First-principles data

When Ir2CoNi [I-4m2] is calculated with MACE-MPA-0 (machine-learned potential), the lowest zone-center optical phonon frequency (negative if imaginary) is 122.2 cm^-1.
We ran GGA-PBEsol on PtIn4 [P4/nbm] and found that its lowest zone-center optical phonon frequency (negative if imaginary) is 35.74 cm^-1.